Relaxed structures from a DFT study of these cases:
- an O vacancy with added NH near the interface of SiO2 on Si(001) (model 2)
- an O vacancy near the interface of SiO2 on Si(001) (model 2)

They can include metastable forms and reference structures, such as a clean host or a free molecule. Learned potentials proposed many of the starting structures, and made any amorphous part.

A periodic cell (H7NO83Si167, charge +2), relaxed in r2SCAN:
258
Lattice="12.1738 0 0 0 12.1738 0 0.0833 -0.0539 29.9199" pbc="T T T"
H 12.143 8.189 0.061
Si 9.075 6.946 0.195
Si 7.019 10.751 0.515
Si 4.11 5.253 0.66
O 7.866 7.936 0.664
Si 0.938 0.409 0.801
O 8.61 5.578 0.931
H 3.53 1.232 1.125
Si 10.068 3.006 1.075
O 3.879 6.804 1.067
Si 11.17 7.753 1.077
O 2.04 11.421 1.148
Si 4.917 1.76 1.204
Si 0.03 4.092 1.199
Si 10.908 11.643 1.245
Si 7.319 8.853 1.917
O 2.981 9.097 1.906
Si 6.152 0.051 2.195
Si 8.741 4.586 2.223
Si 1.139 2.333 2.284
Si 4.745 3.757 2.358
Si 12.061 6.061 2.446
Si 3.548 7.65 2.415
Si 10.989 9.649 2.45
Si 9.921 1.144 2.474
Si 2.512 10.567 2.453
Si 6.744 4.268 3.523
Si 5.602 8 3.512
Si 7.931 0.658 3.628
Si 9.028 9.189 3.62
Si 4.364 11.5 3.61
Si 2.966 3.001 3.664
Si 1.791 6.663 3.703
Si 10.283 5.453 3.813
Si 0.622 10.222 3.828
Si 11.651 1.815 3.861
Si 6.142 6.121 4.886
Si 3.687 1.162 4.969
Si 7.315 2.475 4.982
Si 2.409 4.827 5.042
Si 9.646 7.344 5.029
Si 4.944 9.712 5.006
Si 8.492 10.992 5.013
Si 0.046 12.103 5.124
Si 10.987 3.654 5.153
Si 1.229 8.422 5.155
Si 5.496 1.833 6.342
Si 4.299 5.481 6.3
Si 1.901 0.571 6.405
Si 9.117 3.037 6.414
Si 7.858 6.705 6.402
Si 11.495 7.89 6.428
Si 3.102 9.096 6.398
Si 6.706 10.366 6.406
Si 10.337 11.543 6.405
Si 0.628 4.274 6.479
Si 6.099 0.014 7.738
Si 4.897 3.661 7.705
Si 3.689 7.268 7.735
Si 9.746 1.198 7.756
Si 1.267 2.4 7.763
Si 8.518 4.877 7.753
Si 12.163 6.093 7.807
Si 7.284 8.53 7.761
Si 10.943 9.724 7.778
Si 2.485 10.916 7.766
Si 7.929 0.593 9.104
Si 11.595 1.79 9.104
Si 3.082 3.049 9.103
Si 6.694 4.26 9.113
Si 10.324 5.474 9.143
Si 1.839 6.728 9.115
Si 5.46 7.928 9.127
Si 9.104 9.129 9.126
Si 0.629 10.342 9.108
Si 4.293 11.585 9.114
Si 7.304 2.403 10.449
Si 10.965 3.611 10.447
Si 2.461 4.881 10.441
Si 3.679 1.214 10.484
Si 6.115 6.109 10.46
Si 9.74 7.32 10.484
Si 1.237 8.541 10.503
Si 4.877 9.762 10.491
Si 8.532 10.952 10.488
Si 0.031 12.142 10.497
Si 9.127 2.977 11.797
Si 0.614 4.268 11.771
Si 4.278 5.5 11.805
Si 7.908 6.746 11.844
Si 11.551 7.963 11.844
Si 6.697 10.388 11.843
Si 1.869 0.585 11.86
Si 5.501 1.807 11.854
Si 3.042 9.217 11.864
Si 10.377 11.515 11.853
Si 1.265 2.458 13.121
Si 8.513 4.837 13.075
Si 12.138 6.085 13.11
Si 3.714 7.354 13.127
Si 9.727 1.145 13.185
Si 4.932 3.675 13.153
Si 7.371 8.612 13.215
Si 6.043 -0.024 13.263
Si 10.996 9.74 13.315
Si 2.438 10.97 13.348
Si 11.609 1.808 14.425
Si 10.279 5.448 14.438
Si 1.799 6.794 14.353
Si 3.098 3.057 14.479
Si 6.75 4.279 14.53
Si 5.523 7.993 14.504
Si 7.895 0.535 14.584
Si 9.157 9.188 14.695
Si 0.608 10.377 14.761
Si 4.273 11.539 14.752
Si 2.627 5.039 15.619
Si 10.991 3.619 15.737
Si 7.439 2.453 15.846
Si 6.381 6.226 15.803
Si 9.428 7.13 15.855
Si 12.158 0.171 16.008
Si 3.669 1.32 15.971
Si 1.173 8.379 15.972
Si 4.875 9.604 16.109
Si 8.506 11 16.147
O 7.893 6.672 16.411
Si 0.68 4.5 16.82
Si 4.25 6.066 17.02
Si 11.51 7.283 17.119
Si 10.12 0.289 17.242
Si 5.596 1.999 17.196
Si 9.389 2.624 17.198
Si 3.23 8.256 17.284
Si 1.783 0.945 17.36
O 12.174 5.838 17.532
Si 6.772 9.966 17.527
O 5.4 3.377 18.035
H 2.183 11.982 18.224
O 6.002 0.852 18.256
Si 1.466 3.063 18.466
O 11.341 8.022 18.542
O 9.177 3.387 18.654
Si 4.313 4.398 18.671
O 3.014 8.553 18.88
O 2.955 3.558 18.951
Si 6.042 11.6 19.011
O 9.921 10.147 19.115
Si 7.281 8.388 19.344
H 12.009 4.262 19.424
O 8.831 7.839 19.401
Si 10.508 11.634 19.387
O 6.243 7.129 19.476
Si 10.242 8.632 19.54
O 4.565 11.306 19.608
N 0.283 3.379 19.665
O 12.082 11.626 19.817
O 4.888 4.936 20.075
O 7.095 11.68 20.24
Si 8.873 3.214 20.252
O 7.874 1.965 20.447
Si 2.932 8.33 20.492
O 9.668 0.065 20.632
Si 5.375 6.369 20.643
H 7.064 9.211 20.553
O 2.366 -0.001 20.725
O 8.186 4.514 20.932
O 1.424 7.912 20.887
Si 8.137 0.47 21.007
O 4.053 7.252 20.967
O 10.959 8.671 20.973
Si 3.682 11.248 20.96
O 10.236 2.891 21.051
Si 0.792 12.127 21.098
Si 11.85 2.86 21.17
O 3.244 9.723 21.229
O 0.282 1.416 21.522
Si 12.198 7.922 21.707
O 11.719 6.383 21.808
O 6.298 6.021 21.93
O 4.569 11.729 22.209
Si 7.327 4.806 22.293
O 0.648 11.101 22.31
O 12.218 3.846 22.386
H 7.958 0.367 22.456
O 6.575 3.434 22.737
Si 11.996 5.317 22.985
O 0.161 8.687 23.134
O 8.26 5.236 23.548
Si 12.232 10.257 23.539
O 4.975 1.583 23.739
O 1.161 5.813 23.716
Si 4.605 0.019 23.755
O 10.708 10.755 23.768
Si 6.12 2.651 24.084
O 10.81 5.387 24.061
O 3.147 11.925 24.404
Si 9.421 4.817 24.606
O 5.711 11.402 24.611
O 9.566 3.204 24.718
O 7.35 1.865 24.803
O 8.211 10.661 24.757
O 6.335 8.883 24.947
O 0.959 10.524 24.864
O 3.253 5.223 24.999
O 5.635 6.352 24.96
Si 9.732 11.114 25.007
O 5.503 3.743 25.093
O 9.683 0.557 25.212
Si 1.67 5.414 25.181
Si 6.734 10.4 25.331
Si 8.852 1.935 25.417
Si 4.756 5.102 25.494
Si 2.388 10.995 25.477
O 0.984 3.99 25.597
Si 6.049 7.611 25.882
O 3.303 9.717 25.868
O 9.167 5.473 26.065
O 1.303 6.626 26.198
O 10.312 10.201 26.211
O 2.918 2.447 26.532
Si 1.388 2.915 26.746
O 0.451 1.567 26.814
O 7.364 7.269 26.76
O 4.841 7.914 26.913
O 2.156 11.767 26.877
O 8.776 2.24 27.006
O 6.677 10.55 26.966
H 3.635 2.653 27.141
O 4.728 5.168 27.115
Si 8.265 6.036 27.275
Si 3.721 9.007 27.269
O 12.017 8.507 27.487
Si 1.096 7.441 27.578
Si 11.134 9.882 27.55
Si 0.905 0.238 27.657
O 7.307 4.819 27.776
O 2.421 8.314 27.935
O 12.01 11.216 27.855
O 5.427 2.926 28.077
O 1.167 3.696 28.133
Si 5.769 4.518 28.146
O 5.499 0.301 28.256
O 4.414 10.062 28.304
Si 5.824 10.875 28.326
O 9.286 0.156 28.485
Si 8.877 1.726 28.513
O 9.162 6.589 28.517
O 0.917 6.29 28.731
O 10.009 9.785 28.748
Si 5.868 1.68 29.023
O 1.278 0.746 29.161
O 7.461 1.82 29.286
Si 1.315 4.797 29.276
O 9.882 2.642 29.393
O 5.492 5.129 29.612
Si 9.393 11.091 29.557
O 2.874 4.734 29.768

A periodic cell (H7NO83Si167), relaxed in r2SCAN:
258
Lattice="12.1738 0 0 0 12.1738 0 0.0833 -0.0539 29.9199" pbc="T T T"
H 12.126 8.168 0.055
Si 9.073 6.951 0.203
Si 7.036 10.742 0.541
Si 4.118 5.242 0.643
O 7.85 7.924 0.666
Si 0.934 0.404 0.81
O 8.61 5.565 0.903
O 3.851 6.787 1.047
H 3.523 1.23 1.096
Si 10.063 3.007 1.087
Si 11.163 7.755 1.092
O 2.04 11.417 1.142
Si 4.909 1.755 1.205
Si 0.026 4.102 1.216
Si 10.909 11.643 1.261
Si 7.311 8.836 1.94
O 2.973 9.094 1.88
Si 6.14 0.05 2.208
Si 8.728 4.592 2.219
Si 1.126 2.334 2.293
Si 4.733 3.756 2.354
Si 3.53 7.642 2.404
Si 9.911 1.15 2.478
Si 12.046 6.068 2.465
Si 10.986 9.654 2.466
Si 2.504 10.559 2.454
Si 6.729 4.276 3.526
Si 5.574 8 3.501
Si 7.917 0.666 3.634
Si 9.021 9.191 3.622
Si 4.342 11.498 3.612
Si 2.949 3.011 3.67
Si 1.784 6.68 3.704
Si 10.257 5.463 3.817
Si 0.624 10.227 3.829
Si 11.634 1.817 3.871
Si 6.112 6.127 4.892
Si 3.66 1.168 4.97
Si 7.29 2.483 4.989
Si 2.375 4.84 5.048
Si 9.62 7.352 5.047
Si 4.92 9.714 5.013
Si 8.473 10.997 5.018
Si 0.028 12.112 5.129
Si 10.951 3.659 5.156
Si 1.201 8.433 5.168
Si 4.271 5.487 6.307
Si 1.872 0.576 6.415
Si 5.464 1.836 6.35
Si 9.089 3.043 6.429
Si 7.833 6.709 6.406
Si 11.478 7.896 6.436
Si 3.078 9.104 6.401
Si 6.682 10.364 6.405
Si 10.312 11.55 6.407
Si 0.595 4.28 6.484
Si 6.066 0.015 7.741
Si 4.856 3.667 7.717
Si 3.647 7.28 7.742
Si 9.709 1.203 7.769
Si 1.224 2.41 7.773
Si 8.473 4.881 7.773
Si 12.115 6.097 7.822
Si 7.249 8.535 7.772
Si 10.908 9.738 7.785
Si 2.454 10.933 7.771
Si 7.885 0.595 9.118
Si 11.555 1.796 9.123
Si 3.039 3.056 9.118
Si 6.656 4.258 9.133
Si 1.803 6.727 9.126
Si 5.422 7.931 9.13
Si 9.075 9.132 9.13
Si 0.592 10.35 9.114
Si 4.256 11.584 9.124
Si 10.29 5.476 9.164
Si 3.641 1.223 10.493
Si 7.252 2.398 10.482
Si 10.911 3.614 10.476
Si 2.404 4.887 10.468
Si 6.044 6.112 10.472
Si 9.691 7.334 10.502
Si 1.192 8.552 10.507
Si 4.818 9.765 10.497
Si 8.483 10.956 10.499
Si 12.165 12.152 10.512
Si 9.082 2.975 11.826
Si 0.564 4.268 11.808
Si 4.231 5.49 11.835
Si 7.847 6.759 11.835
Si 6.634 10.393 11.845
Si 1.834 0.593 11.872
Si 5.443 1.81 11.891
Si 11.516 7.968 11.861
Si 2.997 9.191 11.888
Si 10.327 11.523 11.867
Si 8.414 4.853 13.065
Si 12.079 6.099 13.142
Si 9.686 1.145 13.223
Si 1.216 2.454 13.155
Si 4.844 3.667 13.211
Si 3.627 7.33 13.171
Si 7.276 8.623 13.21
Si 10.953 9.758 13.329
Si 2.403 10.98 13.346
Si 5.989 12.145 13.291
Si 10.17 5.493 14.411
Si 1.749 6.728 14.434
Si 11.572 1.81 14.469
Si 6.69 4.285 14.545
Si 5.458 7.968 14.533
Si 7.84 0.541 14.61
Si 3.025 3.041 14.552
Si 9.067 9.221 14.661
Si 0.578 10.428 14.769
Si 4.217 11.515 14.785
Si 10.864 3.66 15.674
Si 2.47 4.955 15.787
Si 6.288 6.213 15.844
Si 9.31 7.188 15.816
Si 7.355 2.46 15.865
Si 1.155 8.439 15.949
Si 3.6 1.283 16.027
Si 12.143 0.204 16.097
Si 4.831 9.58 16.149
Si 8.472 11.013 16.165
O 7.805 6.702 16.435
Si 0.413 4.606 16.9
Si 11.398 7.493 16.998
Si 4.153 6.005 17.104
Si 5.524 1.972 17.205
Si 9.328 2.641 17.157
Si 10.077 0.298 17.303
Si 3.185 8.226 17.329
O 11.979 6.035 17.391
Si 1.8 0.845 17.523
Si 6.756 9.961 17.546
O 5.24 3.319 18.07
H 2.207 11.73 18.147
O 6.005 0.854 18.277
N 0.366 3.742 18.363
O 11.307 8.258 18.423
O 9.171 3.478 18.595
H 11.661 3.909 18.835
Si 4.209 4.34 18.785
O 3.015 8.515 18.945
Si 6.076 11.611 19.039
Si 1.456 2.698 19.128
O 2.894 3.497 19.246
Si 7.302 8.367 19.326
O 9.83 10.185 19.302
O 8.858 7.822 19.404
O 6.292 7.08 19.458
Si 10.245 8.656 19.548
Si 10.488 11.653 19.473
O 4.604 11.311 19.662
O 12.083 11.626 19.86
O 4.939 4.872 20.129
Si 9.137 3.219 20.201
O 7.142 11.759 20.259
O 8.111 2.01 20.486
Si 3.007 8.27 20.549
O 10.671 2.856 20.618
Si 5.466 6.307 20.641
H 7.069 9.171 20.55
O 9.73 0.055 20.791
O 2.371 12.088 20.807
O 11.031 8.563 20.945
O 4.153 7.202 21.006
O 1.513 7.849 21.007
Si 3.724 11.199 21.004
Si 8.195 0.504 21.062
Si 12.223 2.622 21.112
O 8.549 4.458 21.078
Si 0.797 11.974 21.186
O 3.344 9.662 21.282
Si 0.062 7.817 21.727
O 0.245 1.179 21.833
O 11.779 6.268 21.765
O 6.475 5.94 21.868
O 0.283 3.757 22.244
O 4.606 11.703 22.249
Si 7.499 4.746 22.303
O 0.687 10.807 22.265
H 7.918 0.431 22.498
O 6.716 3.373 22.713
Si 12.1 5.182 22.907
O 0.092 8.516 23.204
O 8.31 5.206 23.635
Si 0.074 10.1 23.567
O 5.013 1.58 23.732
O 1.214 5.731 23.695
Si 4.636 0.014 23.783
O 10.756 10.696 23.797
O 10.898 5.177 23.972
Si 6.188 2.627 24.059
O 3.172 11.915 24.426
Si 9.508 4.742 24.628
O 9.599 3.127 24.742
O 5.743 11.415 24.654
O 7.376 1.815 24.82
O 8.237 10.629 24.758
O 5.619 6.369 24.91
O 6.349 8.884 24.941
O 1.019 10.416 24.851
O 5.571 3.755 25.028
O 3.281 5.169 25.014
Si 9.763 11.059 25.024
O 9.714 0.5 25.241
Si 1.698 5.367 25.178
Si 8.873 1.872 25.447
Si 6.761 10.39 25.352
Si 4.801 5.089 25.465
Si 2.424 10.945 25.479
O 1.019 3.944 25.603
Si 6.09 7.592 25.855
O 3.376 9.692 25.863
O 9.309 5.427 26.09
O 1.316 6.592 26.176
O 10.323 10.133 26.224
O 2.938 2.41 26.615
O 7.439 7.206 26.655
O 0.479 1.526 26.802
Si 1.401 2.884 26.776
O 4.921 7.896 26.933
O 2.16 11.707 26.876
O 8.782 2.199 27.024
O 6.715 10.526 26.985
O 4.805 5.151 27.081
H 3.655 2.69 27.195
Si 8.34 6.008 27.256
Si 3.78 8.978 27.27
O 12.053 8.482 27.487
Si 1.128 7.411 27.567
Si 11.148 9.845 27.572
Si 0.921 0.202 27.662
O 7.364 4.804 27.76
O 12.014 11.19 27.843
O 2.468 8.273 27.897
O 5.48 2.916 28.07
O 1.125 3.675 28.144
Si 5.824 4.508 28.141
O 5.528 0.287 28.252
O 4.447 10.042 28.307
Si 5.86 10.86 28.353
O 9.298 0.127 28.492
Si 8.892 1.696 28.539
O 9.177 6.609 28.511
O 0.948 6.269 28.718
O 10.026 9.762 28.765
Si 5.883 1.666 29.035
O 1.282 0.723 29.157
O 7.476 1.797 29.309
Si 1.322 4.775 29.29
O 9.893 2.631 29.396
O 5.509 5.134 29.59
Si 9.407 11.072 29.583
O 2.901 4.7 29.719

A periodic cell (H7NO83Si167), relaxed in r2SCAN:
258
Lattice="12.1738 0 0 0 12.1738 0 0.0833 -0.0539 29.9199" pbc="T T T"
H 12.127 8.179 0.059
Si 9.067 6.952 0.209
Si 7.023 10.748 0.539
Si 4.102 5.25 0.673
O 7.852 7.939 0.663
Si 0.933 0.406 0.817
O 8.6 5.582 0.936
H 3.527 1.231 1.125
Si 10.055 3.008 1.087
O 3.864 6.802 1.061
Si 11.164 7.756 1.091
O 2.044 11.423 1.148
Si 4.912 1.761 1.221
Si 0.018 4.097 1.22
Si 10.906 11.643 1.257
Si 7.314 8.845 1.939
O 2.985 9.101 1.891
Si 6.146 0.054 2.213
Si 8.731 4.59 2.232
Si 1.13 2.335 2.295
Si 4.734 3.759 2.373
Si 3.539 7.651 2.417
Si 9.919 1.15 2.481
Si 12.051 6.068 2.464
Si 10.993 9.655 2.464
Si 2.512 10.565 2.458
Si 6.736 4.273 3.535
Si 5.588 8.001 3.507
Si 7.928 0.662 3.635
Si 9.031 9.188 3.619
Si 4.353 11.498 3.616
Si 2.953 3.004 3.68
Si 1.794 6.675 3.704
Si 10.271 5.457 3.822
Si 0.633 10.223 3.829
Si 11.645 1.813 3.873
Si 6.128 6.126 4.896
Si 3.676 1.165 4.976
Si 7.308 2.479 4.99
Si 9.637 7.35 5.044
Si 4.938 9.714 5.016
Si 8.491 10.994 5.016
Si 2.39 4.838 5.051
Si 0.048 12.108 5.128
Si 10.972 3.656 5.158
Si 1.22 8.43 5.167
Si 5.486 1.831 6.349
Si 4.29 5.48 6.308
Si 1.894 0.564 6.418
Si 9.112 3.035 6.425
Si 7.855 6.704 6.404
Si 11.501 7.886 6.432
Si 3.101 9.095 6.401
Si 6.704 10.36 6.404
Si 10.335 11.541 6.402
Si 0.617 4.271 6.487
Si 6.097 0.014 7.736
Si 4.883 3.661 7.716
Si 3.677 7.274 7.743
Si 9.74 1.195 7.76
Si 1.252 2.4 7.772
Si 8.501 4.875 7.765
Si 12.142 6.09 7.819
Si 7.279 8.531 7.766
Si 10.939 9.729 7.777
Si 2.485 10.921 7.773
Si 7.922 0.585 9.108
Si 11.586 1.779 9.118
Si 3.07 3.04 9.116
Si 6.689 4.251 9.126
Si 1.833 6.716 9.123
Si 5.46 7.921 9.128
Si 9.11 9.119 9.12
Si 0.622 10.334 9.111
Si 4.294 11.575 9.118
Si 10.319 5.462 9.156
Si 3.674 1.207 10.492
Si 7.295 2.39 10.464
Si 10.945 3.599 10.465
Si 2.445 4.875 10.459
Si 6.092 6.104 10.47
Si 9.726 7.319 10.489
Si 1.226 8.539 10.505
Si 4.874 9.762 10.489
Si 8.531 10.945 10.484
Si 12.199 12.134 10.508
Si 9.121 2.958 11.817
Si 0.603 4.25 11.789
Si 4.276 5.482 11.821
Si 7.899 6.741 11.841
Si 6.704 10.372 11.838
Si 1.865 0.568 11.872
Si 5.494 1.791 11.867
Si 11.544 7.945 11.853
Si 3.046 9.194 11.861
Si 10.367 11.501 11.864
Si 1.251 2.441 13.138
Si 8.477 4.832 13.07
Si 12.121 6.074 13.125
Si 3.691 7.345 13.134
Si 9.72 1.126 13.21
Si 4.914 3.653 13.179
Si 7.351 8.608 13.22
Si 10.978 9.726 13.326
Si 2.44 10.952 13.348
Si 6.056 12.129 13.263
Si 10.239 5.452 14.43
Si 1.802 6.752 14.372
Si 11.605 1.786 14.451
Si 3.09 3.022 14.497
Si 6.749 4.262 14.539
Si 5.517 7.966 14.512
Si 7.888 0.518 14.611
Si 9.13 9.181 14.712
Si 4.29 11.498 14.74
Si 0.603 10.359 14.76
Si 10.903 3.606 15.717
Si 2.607 4.995 15.662
Si 6.356 6.207 15.81
Si 7.443 2.447 15.868
Si 9.395 7.125 15.866
Si 12.158 0.144 16.037
Si 3.708 1.274 15.958
Si 1.16 8.366 15.971
Si 4.864 9.573 16.123
Si 8.49 10.992 16.185
O 7.866 6.661 16.435
Si 0.572 4.584 16.709
Si 4.238 6.048 17.041
Si 11.479 7.312 17.119
Si 5.605 1.992 17.199
Si 9.385 2.596 17.24
Si 10.122 0.265 17.291
Si 1.882 0.755 17.343
Si 3.206 8.233 17.299
O 12.144 5.86 17.529
Si 6.733 9.963 17.572
H 0.794 3.484 17.725
O 5.387 3.357 18.063
H 2.238 11.7 18.101
O 6.024 0.846 18.261
O 11.332 8.048 18.547
O 9.199 3.357 18.698
Si 4.297 4.386 18.677
Si 1.624 2.586 18.83
O 2.938 3.534 18.928
O 2.981 8.522 18.901
Si 5.978 11.614 19.047
O 9.908 10.136 19.197
O 8.822 7.822 19.411
Si 7.271 8.375 19.363
O 6.236 7.11 19.498
Si 10.48 11.633 19.455
Si 10.234 8.611 19.573
O 4.469 11.43 19.626
N 0.475 2.649 19.914
O 12.032 11.641 19.939
O 4.84 4.931 20.097
Si 8.908 3.184 20.298
O 7.003 11.687 20.301
O 7.85 1.97 20.469
Si 2.919 8.332 20.516
H 7.065 9.182 20.586
O 9.588 0.038 20.676
Si 5.358 6.356 20.66
O 2.276 0.054 20.865
Si 8.07 0.473 21.041
O 8.212 4.491 20.973
O 4.058 7.27 21.001
O 1.428 7.905 20.961
O 10.945 8.585 21.009
Si 3.608 11.298 20.992
O 10.238 2.832 21.121
O 3.234 9.748 21.207
Si 11.846 2.623 21.333
Si 0.697 12.082 21.274
Si 12.184 7.838 21.747
O 11.745 6.286 21.79
O 6.287 5.986 21.941
O 12.187 1.165 22.02
O 4.535 11.735 22.234
Si 7.324 4.778 22.309
O 0.69 10.85 22.306
O 12.231 3.74 22.447
H 7.886 0.386 22.491
O 6.565 3.406 22.754
Si 11.999 5.224 22.977
O 0.081 8.542 23.218
O 8.231 5.214 23.585
Si 12.22 10.128 23.579
O 1.15 5.755 23.723
Si 4.58 0.007 23.781
O 4.95 1.573 23.785
O 10.716 10.703 23.793
O 10.798 5.348 24.043
Si 6.11 2.633 24.107
O 3.122 11.895 24.427
Si 9.417 4.792 24.614
O 5.698 11.388 24.624
O 9.554 3.177 24.722
O 7.337 1.842 24.825
O 8.201 10.64 24.767
O 0.958 10.427 24.895
O 3.241 5.197 25.021
O 5.607 6.35 24.969
O 6.32 8.874 24.963
Si 9.728 11.085 25.016
O 5.505 3.739 25.108
O 9.675 0.529 25.213
Si 1.655 5.39 25.194
Si 6.723 10.39 25.348
Si 8.847 1.909 25.427
Si 4.747 5.091 25.511
Si 2.375 10.947 25.496
O 0.974 3.973 25.633
Si 6.045 7.598 25.896
O 3.323 9.694 25.887
O 9.182 5.446 26.081
O 1.294 6.618 26.195
O 10.293 10.177 26.231
O 2.911 2.425 26.571
O 7.375 7.246 26.744
O 0.447 1.543 26.822
Si 1.378 2.894 26.777
O 4.856 7.9 26.95
O 2.136 11.727 26.889
O 8.78 2.22 27.012
O 6.667 10.542 26.981
O 4.726 5.159 27.129
H 3.628 2.652 27.172
Si 8.272 6.019 27.284
Si 3.728 8.99 27.295
O 12.012 8.494 27.495
Si 1.09 7.426 27.585
Si 11.12 9.865 27.571
Si 0.895 0.217 27.673
O 7.303 4.808 27.781
O 2.419 8.295 27.94
O 11.993 11.201 27.864
O 5.423 2.916 28.086
O 1.149 3.669 28.164
Si 5.766 4.507 28.162
O 5.494 0.292 28.27
O 4.413 10.051 28.327
Si 5.827 10.866 28.356
O 9.282 0.145 28.494
Si 8.876 1.714 28.526
O 9.156 6.585 28.526
O 0.912 6.269 28.727
O 9.997 9.774 28.766
Si 5.861 1.672 29.041
O 1.272 0.733 29.168
O 7.456 1.815 29.287
Si 1.306 4.782 29.299
O 9.874 2.642 29.398
O 5.488 5.122 29.622
Si 9.389 11.087 29.582
O 2.875 4.724 29.762
